clean (100) surface of TiN, surface Ti atom (bonded to 5 N, and to F of the adsorbate; 0.1 Å below the adsorbate-free surface's top heavy atom) beside reacted hexafluoroacetylacetone (enol) (split into C5H2F5O2 (on Ti) and F (on Ti)), coverage 0.86 per nm² by RPBE ΔSCF on r²SCAN+rVV10 geometries (remark: its lab check passed, but had no case like this; other products may be lower) => Ti 2p3/2 relative binding energy (substrate line set to zero) 0.11 eV
bare (001) surface of C54-TiSi₂, surface Ti atom (bonded to 8 Si, and to N of the adsorbate; level with the adsorbate-free surface's top heavy atom) beside intact adsorbed pyridine, coverage 0.64 per nm² by RPBE ΔSCF on r²SCAN+rVV10 geometries (remark: its lab check passed, but had no case like this; the thin slab distorts; the surface is metastable, as it has a lower form) => Ti 2p3/2 relative binding energy (substrate line set to zero) 0.55 eV
bare (101) surface of anatase TiO₂, surface Ti atom (bonded to 5 O, and to N of the adsorbate; 0.5 Å below the adsorbate-free surface's top heavy atom) beside the adsorbed product of the step Hf(NMe2)4 → Hf(NMe2)3* + NMe2*, coverage 0.86 per nm² by HSE06 ΔSCF on r²SCAN+rVV10 geometries (remark: its lab check passed, but had no case like this; the product may have lower forms; less sure, as electrons probably drifted into a level that the hole pulls down; less sure for a transition metal in a compound) => Ti 2p3/2 relative binding energy (substrate line set to zero) -0.83 eV